hydroxylated monoclinic ZrO2(001), with 7.5 bridging OH per nm², after adsorbing 1.9 HCl per nm², 1.07 nm² cell by r²SCAN+rVV10 -> shift of the vacuum level from the unmodified surface (against the potential deep in the slab) 0.55 eV
initially bare β-Si3N4(10-10), after replacing 2.3 N per nm² by 3 Br each, 1.32 nm² cell by r²SCAN+rVV10 (remark: a rebuilt layer, which a real surface needn't reach) -> shift of the vacuum level from the unmodified surface (against the potential deep in the slab) -0.02 eV